First-principles data

[r²SCAN] PtPdNiTi [I-4m2, No. 119]: electron occupation of the 5d subshell per platinum atom = 9.0, Pt 5d-band center vs. EF (occupied states) = -3.78 eV
[r²SCAN] Cu₄Zr₃ [I4/mmm, No. 139]: electron occupation of the 4d subshell per zirconium atom = 3.2, Zr 4d-band center vs. EF (occupied states) = -1.92 eV, electron occupation of the 3d subshell per copper atom = 9.7, Cu 3d-band center vs. EF (occupied states) = -3.43 eV